Calculated properties

## Al2Mo3O8 (space group P63mc)
r2SCAN meta-GGA results
volumetric mass density: 5.81 g/cm3
energy relative to competing phases: 61 meV atom⁻¹
cohesive energy per atom: 6.03 eV/atom

## Ti2Mg6ScC (space group P-3m1)
r2SCAN meta-GGA results
volumetric mass density: 2.51 g/cm3
energy relative to competing phases: 29 meV atom⁻¹
cohesive energy per atom: 3.34 eV/atom
electronic DOS g(E_F): 0.51 per eV per atom

## Na2S3 (space group C2/c)
r²SCAN+rVV10 results
volumetric mass density: 2.24 g/cm3
energy relative to competing phases: 3 meV atom⁻¹
cohesive energy per atom: 3.13 eV/atom

## Tl2Sc5O2 (space group P4/mmm)
r2SCAN meta-GGA results
volumetric mass density: 6.62 g/cm3
energy relative to competing phases: 13 meV atom⁻¹
cohesive energy per atom: 4.98 eV/atom
electronic DOS g(E_F): 0.36 per eV per atom

## PbGeAs2 (space group I-42d)
HSE06+D3 results
volumetric mass density: 7.30 g/cm3
energy relative to competing phases: 151 meV atom⁻¹

## BiPb2 (space group P-3m1)
optB86b-vdW results
volumetric mass density: 11.14 g/cm3
energy relative to competing phases: 45 meV atom⁻¹
electronic DOS g(E_F): 0.56 per eV per atom

## ZnBaO2 (space group P3121)
r2SCAN meta-GGA results
volumetric mass density: 5.80 g/cm3
energy relative to competing phases: -11 meV atom⁻¹
cohesive energy per atom: 4.56 eV/atom

## WRe (space group P4/nmm)
DFT (PBEsol) results
volumetric mass density: 20.22 g/cm3
energy relative to competing phases: 128 meV atom⁻¹
electronic DOS g(E_F): 0.78 per eV per atom

## Zn2CdYP3 (space group Cmc21)
DFT (PBEsol) results
volumetric mass density: 5.07 g/cm3
energy relative to competing phases: 19 meV atom⁻¹

## Fe4Ni6Pt3 (space group I-43m)
r2SCAN meta-GGA results
volumetric mass density: 11.92 g/cm3
energy relative to competing phases: 163 meV atom⁻¹
cohesive energy per atom: 4.97 eV/atom
electronic DOS g(E_F): 0.84 per eV per atom

## Hf2CS2 (space group R-3m)
HSE06+D3 results
volumetric mass density: 8.62 g/cm3
energy relative to competing phases: 144 meV atom⁻¹

## Cr16O25 (space group P-3)
r²SCAN+U results
volumetric mass density: 4.65 g/cm3
energy relative to competing phases: 41 meV atom⁻¹

## Cu4PbSrO4 (space group P2/c)
r²SCAN+U results
volumetric mass density: 6.68 g/cm3

## Mn2MgNaGeAs (space group P4mm)
r2SCAN meta-GGA results
volumetric mass density: 4.49 g/cm3
energy relative to competing phases: 60 meV atom⁻¹
cohesive energy per atom: 3.10 eV/atom
electronic DOS g(E_F): 0.17 per eV per atom

## Ga2SrAs2 (space group P63/mmc)
r2SCAN meta-GGA results
volumetric mass density: 5.13 g/cm3
energy relative to competing phases: 13 meV atom⁻¹
cohesive energy per atom: 3.42 eV/atom
experiment: Ga2SrAs2 (monoclinic, P2/m): density = 5.175 g/cm³ (200 K, X-ray density)

## In2CdHg (space group P4/mmm)
r2SCAN meta-GGA results
volumetric mass density: 9.17 g/cm3
energy relative to competing phases: 42 meV atom⁻¹
cohesive energy per atom: 1.55 eV/atom
electronic DOS g(E_F): 0.45 per eV per atom

## In4ZnAg (space group I422)
r2SCAN meta-GGA results
volumetric mass density: 7.91 g/cm3
energy relative to competing phases: 35 meV atom⁻¹
cohesive energy per atom: 2.33 eV/atom
electronic DOS g(E_F): 0.35 per eV per atom

## BiGa2Sb2 (space group R3m)
r2SCAN meta-GGA results
volumetric mass density: 6.35 g/cm3
energy relative to competing phases: 55 meV atom⁻¹
cohesive energy per atom: 2.74 eV/atom
electronic DOS g(E_F): 0.12 per eV per atom

## Cu3Au-type SnNi3
DFT (PBEsol) results
volumetric mass density: 9.85 g/cm3
energy relative to competing phases: -27 meV atom⁻¹
electronic DOS g(E_F): 0.52 per eV per atom

## Ga4SnO8 (space group C2/m)
r2SCAN meta-GGA results
volumetric mass density: 5.81 g/cm3
energy relative to competing phases: 10 meV atom⁻¹
cohesive energy per atom: 4.90 eV/atom

## Nb3Be2Ge2 (space group Immm)
DFT (PBEsol) results
volumetric mass density: 7.52 g/cm3
energy relative to competing phases: 10 meV atom⁻¹
electronic DOS g(E_F): 0.43 per eV per atom

## Rh2MnO4 (space group Fd-3m)
r²SCAN+U results
volumetric mass density: 6.70 g/cm3
energy relative to competing phases: -15 meV atom⁻¹

## Y2CuS2O14Te2 (space group P-1)
r²SCAN+U results
volumetric mass density: 4.64 g/cm3
energy relative to competing phases: -15 meV atom⁻¹

## CdAcPO (space group R-3m)
r2SCAN meta-GGA results
volumetric mass density: 7.35 g/cm3
energy relative to competing phases: 6 meV atom⁻¹
cohesive energy per atom: 4.69 eV/atom